With r²SCAN+U, we obtain for TiPuF7 (No. 4) a nearest neighbours (Ti–F) of 1.85 Å and a nearest neighbours (Pu–F) of 2.28 Å.
Calculations on SrPdPt (Imma) with DFT (r2SCAN) (remark: metallic, and in good metals electrons carry most of the heat) yield a bulk over shear modulus of 2.53, a longitudinal sound speed of 3.96 km/s, a transverse sound speed of 2.02 km/s, a mean sound speed of 2.26 km/s, a Debye temperature of 248 K and a minimum lattice thermal conductivity of 0.60 W/(m K).
With DFT (r2SCAN), we obtain for Pd2Mg3Sc3 (No. 189) an energy of formation of -0.48 eV per atom.
Calculations on Ir2EuSr7O12 (No. 155) with DFT (r2SCAN) yield a sizes of spin moments (with spin-orbit coupling, Eu) of 6.14 μB, a sizes of spin moments (with spin-orbit coupling, Ir) of 0.15 μB and a net spin moment (with spin-orbit coupling) of 6.97 μB per formula unit.
With DFT (r2SCAN), we obtain for Cr5PbSe8 (No. 12) a net moment of 1.09 μB per atom.
Calculations on LaTiN2 (Pmmn) with DFT (r2SCAN) yield a calculated band gap of 0.00 eV.
Calculations on YTlLi2Br6 (No. 146) with r²SCAN shifted to the HSE06 gap + SOC yield an onset of direct absorption at 1 per μm of 4.43 eV, a calculated onset above band gap of 0.05 eV, an onset of direct absorption at 10 per μm of 4.59 eV, a direct absorption at 589 nm of 0.00 per μm and an efficiency of an ideal solar cell 0.5 μm thick by direct absorption of 0.0 %.
Calculations on Mg6CuAu5 (Cmmm) with DFT (r2SCAN) yield a permittivity at 633 nm (ε1) of -30 and a permittivity at 633 nm (ε2) of 15.
With DFT (r2SCAN), we obtain for CuAgAu2 (P4/mmm) a volume of 15.9 Å³ per atom.
With DFT (r2SCAN), we obtain for Sn7Au2Sr3 (No. 10) an electrons per atom (filled shells, Au 5d) of 9.6, a band centre from the Fermi level (filled shells, Au 5d) of -5.24 eV, an electrons per atom (filled shells, Sn 5s) of 1.6, a band centre from the Fermi level (filled shells, Sn 5s) of -7.19 eV, an electrons per atom (filled shells, Sn 5p) of 2.9 and a band centre from the Fermi level (filled shells, Sn 5p) of -2.74 eV.
Calculations on Pd2Ba3Sb3 (No. 63) with r²SCAN+rVV10 yield a field gradient Vzz (Pd) of 3.91 ×10²¹ V/m², a field gradient's asymmetry (Pd) of 0.76, a quadrupole coupling size (Pd) of 62.4 MHz and a highest NQR line (Pd) of 17.2 MHz.
Calculations on NbK3Se4 (No. 62) with r²SCAN+rVV10 yield an energy above hull of 0.0 meV/atom, a cohesive energy of 3.86 eV/atom and a density of 3.43 g/cm³.